Computed values

- CsCl-type CoSi, -4.5% biaxial strain in the (001) plane: WC density of states N(E) averaged over approximately E_F ± 0.2 eV 0.573 states/eV per atom, average v_F 3.717 10⁵ m/s, spin polarisation in the vicinity of the Fermi level 22.70 %, largest single-site spin moment (m_max) 0.374 μB, avg. in-plane stress (+ = tension) -1.351 GPa
- CrS2, sheet: DFT (PBEsol) (remark: not the ground state) density of states N(E) averaged over approximately E_F ± 0.2 eV 0.926 states/eV per atom, spin polarisation in the vicinity of the Fermi level 91.53 %, largest single-site spin moment (m_max) 2.231 μB
- NiAs-type AlAs (P63/mmc, hexagonal): DFT (PBEsol) density of states N(E) averaged over approximately E_F ± 0.2 eV 0.207 states/eV per atom, average v_F 6.677 10⁵ m/s
- LaSc2ZnN (P4/mmm): DFT (PBEsol) density of states N(E) averaged over approximately E_F ± 0.2 eV 0.851 states/eV per atom, Voigt–Reuss–Hill shear modulus 51.59 GPa, aggregate Young's modulus Y (VRH) 130.0 GPa, elastic stiffness coefficient c11 167.9 GPa, elastic stiffness coefficient c12 76.06 GPa, elastic stiffness coefficient c13 32.75 GPa
- ScBN2 (C2/m, monoclinic), -1% uniaxial strain along [100]: rev-vdW-DF2 density of states N(E) averaged over approximately E_F ± 0.2 eV 0.090 states/eV per atom
- Ta5Sb (Cmmm): SCAN density of states N(E) averaged over approximately E_F ± 0.2 eV 0.663 states/eV per atom
- CaIn2Sb (P4/mmm, tetragonal), at 1.5 GPa: AM05 density of states N(E) averaged over approximately E_F ± 0.2 eV 0.435 states/eV per atom, average v_F 7.686 10⁵ m/s
- Zr5NiZn4 (P4/mmm, tetragonal), +0.8% biaxial strain in the (001) plane: DFT (PBEsol) (remark: doubtful: the average over energy may be far from the value at the Fermi level itself, and can even change the other way) density of states N(E) averaged over approximately E_F ± 0.2 eV 0.753 states/eV per atom
- Ba2Pt4GeSb3 (P-4m2), +1.6% biaxial strain in the (110) plane: DFT (r2SCAN) (remark: doubtful) density of states N(E) averaged over approximately E_F ± 0.2 eV 0.542 states/eV per atom
- Nb5W (P4/mmm, tetragonal): DFT-LDA density of states N(E) averaged over approximately E_F ± 0.2 eV 1.226 states/eV per atom
- Ti2SiC (P63/mmc, hexagonal): DFT (r2SCAN) (remark: doubtful) density of states N(E) averaged over approximately E_F ± 0.2 eV 0.363 states/eV per atom
- FeCoAl (P63/mmc, hexagonal): DFT (PBEsol) density of states N(E) averaged over approximately E_F ± 0.2 eV 0.854 states/eV per atom, spin polarisation in the vicinity of the Fermi level -42.64 %, largest single-site spin moment (m_max) 2.296 μB
- Cu4CrTe3Se (Cm): DFT (r2SCAN) density of states N(E) averaged over approximately E_F ± 0.2 eV 0.425 states/eV per atom, spin polarisation in the vicinity of the Fermi level 47.49 %, largest single-site spin moment (m_max) 3.258 μB
- Hf5Fe4Ge (P4/mmm, tetragonal): DFT (r2SCAN) density of states N(E) averaged over approximately E_F ± 0.2 eV 0.382 states/eV per atom
- YTaPb (P4/nmm, tetragonal), on the lattice of YTaGe: LDA (VWN) density of states N(E) averaged over approximately E_F ± 0.2 eV 0.869 states/eV per atom
- MgCuZn2Se4 (I-42m, tetragonal), -1% uniaxial strain along [100]: DFT (r2SCAN) (remark: doubtful: the average over energy may be far from the value at the Fermi level itself, and can even change the other way) density of states N(E) averaged over approximately E_F ± 0.2 eV 0.648 states/eV per atom
- TiMo4Al (C2/m): DFT-LDA density of states N(E) averaged over approximately E_F ± 0.2 eV 0.823 states/eV per atom
- rhombohedral LaNiO3, +1.5% biaxial strain in the (0001) plane: vdW-DF3-opt1 density of states N(E) averaged over approximately E_F ± 0.2 eV 0.432 states/eV per atom
- TiNb2S2Se4 (P3m1, trigonal): r2SCAN+D3(BJ) density of states N(E) averaged over approximately E_F ± 0.2 eV 0.739 states/eV per atom
- Co2Ag2Ir3 (Cm, monoclinic): HSEsol (remark: doubtful: it relaxed to a cell whose proportions differ from the given one's by over 8%) density of states N(E) averaged over approximately E_F ± 0.2 eV 0.347 states/eV per atom, spin polarisation in the vicinity of the Fermi level -1.20 %, largest single-site spin moment (m_max) 2.340 μB
- CsKTl2Pb2 (P4mm, tetragonal): LDA (VWN) (remark: doubtful: the k-mesh, or the interpolation on it, may be too coarse) density of states N(E) averaged over approximately E_F ± 0.2 eV 0.394 states/eV per atom
- BaBi2 (Fd-3m, cubic): BEEF-vdW density of states N(E) averaged over approximately E_F ± 0.2 eV 0.638 states/eV per atom
- TiNb3P4 (Pmm2): r2SCAN+D3(BJ)-ATM density of states N(E) averaged over approximately E_F ± 0.2 eV 0.477 states/eV per atom
- V3Si4Ge2 (C2): DFT (r2SCAN) density of states N(E) averaged over approximately E_F ± 0.2 eV 0.543 states/eV per atom